First-principles data

We ran ωB97M-V//r2SCAN+rVV10 with a CCSD(T) cluster correction on the ligand transfer O* + GeF4 → O-GeF3* + F*, which hands F to a top Si atom (originally bonded to 4 O) on amorphous SiO2 with 1.4 free OH per nm² (A = 1.45 nm² per surface cell) (remark: not checked against measurements; a higher saddle may lie on the way; one patch of a glass that a learned potential made; the saddle covers only a later part of the step; the saddle covers only part of the step; the site is in a strained three-membered ring; the surface is metastable, as it has a lower form) and found that its reverse reaction barrier is 2.21 eV.